## AlN (aluminum nitride), carbon substitutional on nitrogen adjacent to a carbon substitutional on nitrogen, charge +1, spin 1/2, about Cs symmetry, nucleus: Al with 3 N at 1.89 Å and 2 C at 1.94 to 2.30 Å, 1.94 Å from the atom with the most spin
DD-PBE0 on HSE06 geometries results
remark: this charge is never the stable one; the isotropic part lacks core polarization
isotropic ²⁷Al HFCC: -8.88 MHz
²⁷Al anisotropic hyperfine constant b (A∥ = a + 2b): -0.60 MHz

## θ-aluminum oxide, hafnium substitutional on aluminum adjacent to an aluminum vacancy, charge -1, spin 1/2, on the Al site with 4 O at a mean 1.77 Å and the Al site with 6 O at a mean 1.93 Å, about Cs symmetry, nucleus: Al with 4 O at 1.75 to 1.80 Å, 3.13 Å from the atom with the most spin, mean of 2 alike
DD-PBE0 on HSE06 geometries results
remark: the isotropic part lacks core polarization
isotropic ²⁷Al HFCC: -1.12 MHz
²⁷Al anisotropic hyperfine constant b (A∥ = a + 2b): 0.59 MHz